Simulation summary

TiPd2Zn in Pmmn by r²SCAN -> small-sphere absorption in water over the 400–700 nm range 14 μm²/μm³, small-sphere absorption in water over the 700–1350 nm range 4.6 μm²/μm³
orthorhombic BaLaAl₂Ge in #63 by r²SCAN -> small-sphere absorption in water over the 400–700 nm range 15 μm²/μm³, small-sphere absorption in water over the 700–1350 nm range 5.9 μm²/μm³
tetragonal Hf₃Mo₂Au in #123 by r²SCAN -> small-sphere absorption in water over the 400–700 nm range 14 μm²/μm³, small-sphere absorption in water over the 700–1350 nm range 4.9 μm²/μm³
Ca3Zn8In in R3m by r²SCAN -> small-sphere absorption in water over the 400–700 nm range 10 μm²/μm³, small-sphere absorption in water over the 700–1350 nm range 2.7 μm²/μm³
tetragonal CaYZnIn in #99 by r²SCAN -> small-sphere absorption in water over the 400–700 nm range 15 μm²/μm³, small-sphere absorption in water over the 700–1350 nm range 7.7 μm²/μm³
orthorhombic Ba₂AlGe in #38 by r²SCAN -> small-sphere absorption in water over the 400–700 nm range 15 μm²/μm³, small-sphere absorption in water over the 700–1350 nm range 4.8 μm²/μm³
trigonal NbV₃Ga₂C₂ in #156 by r²SCAN -> small-sphere absorption in water over the 400–700 nm range 11 μm²/μm³, small-sphere absorption in water over the 700–1350 nm range 5.5 μm²/μm³
tetragonal Pt₅InGa in #123 by r²SCAN -> small-sphere absorption in water over the 400–700 nm range 14 μm²/μm³, small-sphere absorption in water over the 700–1350 nm range 4.7 μm²/μm³
orthorhombic Zr₂Pd₃Pt₃ in #47 by r²SCAN -> small-sphere absorption in water over the 400–700 nm range 6.6 μm²/μm³, small-sphere absorption in water over the 700–1350 nm range 1.3 μm²/μm³
hexagonal Sc₃Pd₂Al₃ in #189 by r²SCAN -> small-sphere absorption in water over the 400–700 nm range 18 μm²/μm³, small-sphere absorption in water over the 700–1350 nm range 4.5 μm²/μm³
Ir4Zn5Ga in C2/m by r²SCAN -> small-sphere absorption in water over the 400–700 nm range 17 μm²/μm³, small-sphere absorption in water over the 700–1350 nm range 4.7 μm²/μm³
hexagonal NbCo₃B₂ in #191 by r²SCAN -> small-sphere absorption in water over the 400–700 nm range 13 μm²/μm³, small-sphere absorption in water over the 700–1350 nm range 3.2 μm²/μm³
monoclinic Au₃InBi in #11 by r²SCAN -> small-sphere absorption in water over the 400–700 nm range 14 μm²/μm³, small-sphere absorption in water over the 700–1350 nm range 3.2 μm²/μm³
cubic PdPtAgIn in #216 by r²SCAN -> small-sphere absorption in water over the 400–700 nm range 28 μm²/μm³, small-sphere absorption in water over the 700–1350 nm range 5.1 μm²/μm³
hexagonal LaIrSb in #189 by r²SCAN -> small-sphere absorption in water over the 400–700 nm range 9.2 μm²/μm³, small-sphere absorption in water over the 700–1350 nm range 3.8 μm²/μm³
orthorhombic Mg₅In₂Sn in #71 by r²SCAN -> small-sphere absorption in water over the 400–700 nm range 7.0 μm²/μm³, small-sphere absorption in water over the 700–1350 nm range 2.6 μm²/μm³
tetragonal LaCuSi₃ in #107 by r²SCAN -> small-sphere absorption in water over the 400–700 nm range 11 μm²/μm³, small-sphere absorption in water over the 700–1350 nm range 3.6 μm²/μm³
tetragonal YIrGe in #129 by r²SCAN -> small-sphere absorption in water over the 400–700 nm range 13 μm²/μm³, small-sphere absorption in water over the 700–1350 nm range 5.9 μm²/μm³
orthorhombic MgGa₄ in #74 by r²SCAN -> small-sphere absorption in water over the 400–700 nm range 3.9 μm²/μm³, small-sphere absorption in water over the 700–1350 nm range 1.0 μm²/μm³
orthorhombic La₄BiAs₃ in #47 by r²SCAN+rVV10 -> small-sphere absorption in water over the 400–700 nm range 10 μm²/μm³, small-sphere absorption in water over the 700–1350 nm range 4.7 μm²/μm³
CoNi3Al4 in P4/mmm by r²SCAN -> small-sphere absorption in water over the 400–700 nm range 20 μm²/μm³, small-sphere absorption in water over the 700–1350 nm range 8.9 μm²/μm³
cubic TbCd in #221 by r²SCAN -> small-sphere absorption in water over the 400–700 nm range 18 μm²/μm³, small-sphere absorption in water over the 700–1350 nm range 6.2 μm²/μm³
orthorhombic Mg₅Cu₆Zn in #71 by r²SCAN -> small-sphere absorption in water over the 400–700 nm range 13 μm²/μm³, small-sphere absorption in water over the 700–1350 nm range 3.0 μm²/μm³
ZnIn14Ga in Cmmm by r²SCAN -> small-sphere absorption in water over the 400–700 nm range 3.3 μm²/μm³, small-sphere absorption in water over the 700–1350 nm range 1.0 μm²/μm³